{"formula": "non-crystalline InGaZnO4 formed by cooling at 270 kelvin per picosecond", "case": "Ga atom (bonded to 4 O; to 5 O without the defect; 3.27 Å from the defect) at an O vacancy holding one H (charge -1; as H on metal; the missing O was bonded to 2 In and 2 Zn; nearest metals Zn at 1.8 Å, In at 2.1 Å, Zn at 2.1 Å, In at 2.4 Å and Ga at 3.3 Å)", "xc": "r2SCAN", "remark": "not checked against measurements; a learned potential made the glass; it may ionize in a larger cell; metals trap two of the electrons, and in HSE06 such forms are almost never as stable as charge +1; without the cell's charged background, about 0.2 eV higher per unit of positive charge; with the core hole its sign may differ", "initial-state Ga 1s binding-energy shift (relative to its element's mean in the defect-free film) [eV]": -0.30, "initial-state Ga 1s binding-energy shift (relative to the same atom without the defect) [eV]": -0.03}